Computed values

Formula, Symmetry, Case, Functional, Remark, Highest Γ-point phonon frequency [cm^-1]
Mg6WSeO12, R-3, -, PET-OMAD-S (machine-learned potential), without LO-TO splitting, 841
NiPdRh4S8, "F-43m, No. 216", -, MACE-MPA-0 (machine-learned potential), without LO-TO splitting, 330
Sn2TeS, "P4/mmm, No. 123", same cell size and shape as Pb2TeS, DFT-LDA, without LO-TO splitting, 90
ZnSn3O4, "P4mm, No. 99", -, MACE-MPA-0+D3(BJ) (machine-learned potential), without LO-TO splitting, 529
AlWN2, "P-3m1, No. 164", -, GGA-PBEsol, without LO-TO splitting, 720
VWO5, "Pmn21, No. 31", -, CHGNet 0.3.0 (machine-learned potential), without LO-TO splitting, 698
GeSi9, "R3m, No. 160", -, Tersoff (force field), without LO-TO splitting, 530
MoW3, "Fm-3m, No. 225", same cell size and shape as Nb3Mo, r²SCAN, without LO-TO splitting, 192